Simulation summary

* bare m-ZrO2(-111) surface, surface Zr atom (bonded to 6 O, and to Cl of the adsorbate; 1.3 Å below the adsorbate-free surface's top heavy atom; one of 3 alike) beside intact adsorbed TiCl4, adsorbed at an areal density of 0.75/nm²: r2SCAN ΔSCF on r2SCAN+rVV10 geometries (remark: its lab check passed, but had no case like this; its calibration, in a metal, may not carry over; less sure for a transition metal in a compound) EB(Zr 3d5/2) (adsorbate-free surface E_vac = 0, calibrated to one experimental line) 186.81 eV